{"formula": "Sr2GeO3", "sg": "P2_1/c", "xc": "DFT-r2SCAN", "formation energy [eV/atom]": -2.58}
{"formula": "antiperovskite Mn3RhN", "sg": "Pm-3m", "xc": "DFT-r2SCAN", "bulk modulus [GPa]": 158}